CuNiO₂ in P6₃/mmc | r²SCAN+U | mean Bader charge on copper atoms 0.66 e | mean Bader charge on nickel atoms 1.43 e | mean Bader charge on oxygen atoms -1.04 e
Tl₃MnCl₇ in P4/mbm | r²SCAN+U+rVV10 | mean Bader charge on thallium atoms 0.81 e | mean Bader charge on manganese atoms 1.64 e | mean Bader charge on chlorine atoms -0.58 e
La₂Ni₄Sn₃Ge in P4̄m2 | r²SCAN | mean Bader charge on lanthanum atoms 1.53 e | mean Bader charge on nickel atoms -0.54 e | mean Bader charge on tin atoms -0.17 e | mean Bader charge on germanium atoms -0.37 e
Rb₂SiTe₃ in P1̄ | r²SCAN+rVV10 | mean Bader charge on rubidium atoms 0.80 e | mean Bader charge on silicon atoms 0.95 e | mean Bader charge on tellurium atoms -0.85 e
FeInGaF₆ in C2 | r²SCAN+U | mean Bader charge on iron atoms 1.60 e | mean Bader charge on indium atoms 0.99 e | mean Bader charge on gallium atoms 2.18 e | mean Bader charge on fluorine atoms -0.80 e
La2MgAu3Ga4 in P-4m2 | r²SCAN | mean Bader charge on lanthanum atoms 1.59 e | mean Bader charge on magnesium atoms 1.49 e | mean Bader charge on gold atoms -1.37 e | mean Bader charge on gallium atoms -0.14 e
8H perovskite NaBa₄Ru₃O₁₂ | r²SCAN | mean Bader charge on sodium atoms 0.87 e | mean Bader charge on barium atoms 1.62 e | mean Bader charge on ruthenium atoms 2.03 e | mean Bader charge on oxygen atoms -1.12 e
Ca₃ZnIn₁₂ in P4/mmm | r²SCAN | mean Bader charge on calcium atoms 1.30 e | mean Bader charge on zinc atoms -0.07 e | mean Bader charge on indium atoms -0.32 e
Ca3AuGa3Ge2 in P-62m | r²SCAN | mean Bader charge on calcium atoms 1.36 e | mean Bader charge on gold atoms -1.35 e | mean Bader charge on gallium atoms 0.00 e | mean Bader charge on germanium atoms -1.36 e
BaCa₂Zn₂Si₂ in R3̄m | r²SCAN | mean Bader charge on barium atoms 1.19 e | mean Bader charge on calcium atoms 1.23 e | mean Bader charge on zinc atoms -0.43 e | mean Bader charge on silicon atoms -1.40 e
Cs₄SnSiSe₆ in Cm | r²SCAN+rVV10 | mean Bader charge on cesium atoms 0.80 e | mean Bader charge on tin atoms 1.25 e | mean Bader charge on silicon atoms 2.19 e | mean Bader charge on selenium atoms -1.11 e
Y₄GaSn in C2/c | r²SCAN | mean Bader charge on yttrium atoms 1.17 e | mean Bader charge on gallium atoms -2.23 e | mean Bader charge on tin atoms -2.43 e
CaMn₃Ge₂ in P6₃/mmc | r²SCAN | mean Bader charge on calcium atoms 1.41 e | mean Bader charge on manganese atoms 0.37 e | mean Bader charge on germanium atoms -1.27 e
CaIrZnSn in C2/m | r²SCAN | mean Bader charge on calcium atoms 1.40 e | mean Bader charge on iridium atoms -1.60 e | mean Bader charge on zinc atoms 0.04 e | mean Bader charge on tin atoms 0.15 e
LuNbB₄ in P6/mmm | r²SCAN | mean Bader charge on lutetium atoms 1.48 e | mean Bader charge on niobium atoms 1.48 e | mean Bader charge on boron atoms -0.74 e
K₄Au₇Ge₂ in R3̄m | r²SCAN | mean Bader charge on potassium atoms 0.80 e | mean Bader charge on gold atoms -0.53 e | mean Bader charge on germanium atoms 0.26 e
RhTaO4 in P2/c | r²SCAN | mean Bader charge on rhodium atoms 1.49 e | mean Bader charge on tantalum atoms 3.01 e | mean Bader charge on oxygen atoms -1.12 e
Ti₂RhSi₂ in P4/mbm | r²SCAN | mean Bader charge on titanium atoms 1.37 e | mean Bader charge on rhodium atoms -1.50 e | mean Bader charge on silicon atoms -0.62 e
IrI₃ in R3̄ | r²SCAN+rVV10 | mean Bader charge on iridium atoms 0.17 e | mean Bader charge on iodine atoms -0.06 e
ScZr3C2 in P-3m1 | r²SCAN | mean Bader charge on scandium atoms 1.50 e | mean Bader charge on zirconium atoms 1.00 e | mean Bader charge on carbon atoms -2.26 e
Ti₄C₂As in Cmcm | r²SCAN | mean Bader charge on titanium atoms 1.44 e | mean Bader charge on carbon atoms -2.07 e | mean Bader charge on arsenic atoms -1.65 e
Sc6Mg5In in Cmmm | r²SCAN | mean Bader charge on scandium atoms 1.01 e | mean Bader charge on magnesium atoms -0.67 e | mean Bader charge on indium atoms -2.72 e
Y₃Rh₃Si₂ in Pnma | r²SCAN | mean Bader charge on yttrium atoms 1.67 e | mean Bader charge on rhodium atoms -1.58 e | mean Bader charge on silicon atoms -0.13 e
C₈H₆Cd₂I₄N₄ in P2₁/c | r²SCAN+rVV10 | mean Bader charge on cadmium atoms 1.01 e | mean Bader charge on carbon atoms 0.29 e | mean Bader charge on nitrogen atoms -0.75 e | mean Bader charge on hydrogen atoms 0.11 e | mean Bader charge on iodine atoms -0.51 e
NbW₂Mo in F4̄3m | r²SCAN | mean Bader charge on niobium atoms 0.78 e | mean Bader charge on tungsten atoms -0.35 e | mean Bader charge on molybdenum atoms -0.09 e
RbCu₂ICl₂ in P2₁/m | r²SCAN+rVV10 | mean Bader charge on rubidium atoms 0.86 e | mean Bader charge on copper atoms 0.46 e | mean Bader charge on iodine atoms -0.36 e | mean Bader charge on chlorine atoms -0.71 e
SnSiP₃ in Pnma | r²SCAN | mean Bader charge on tin atoms 0.98 e | mean Bader charge on silicon atoms 1.97 e | mean Bader charge on phosphorus atoms -0.98 e
C₈H₁₁N₃O₆S in P1̄ | r²SCAN+rVV10 | mean Bader charge on carbon atoms 0.48 e | mean Bader charge on hydrogen atoms 0.42 e | mean Bader charge on oxygen atoms -1.32 e | mean Bader charge on nitrogen atoms -1.33 e | mean Bader charge on sulfur atoms 3.39 e
Cs3Te2S in P-62m | r²SCAN+rVV10 | mean Bader charge on cesium atoms 0.77 e | mean Bader charge on tellurium atoms -0.76 e | mean Bader charge on sulfur atoms -0.79 e
AgZn₃F₈ in Cm | r²SCAN | mean Bader charge on silver atoms 1.28 e | mean Bader charge on zinc atoms 1.53 e | mean Bader charge on fluorine atoms -0.73 e
MgRhPd₂B in P4/mmm | r²SCAN | mean Bader charge on magnesium atoms 1.62 e | mean Bader charge on rhodium atoms -0.63 e | mean Bader charge on palladium atoms -0.54 e | mean Bader charge on boron atoms 0.09 e
NiAlIrO6 in P-31c | r²SCAN+U | mean Bader charge on nickel atoms 1.46 e | mean Bader charge on aluminum atoms 2.59 e | mean Bader charge on iridium atoms 2.36 e | mean Bader charge on oxygen atoms -1.07 e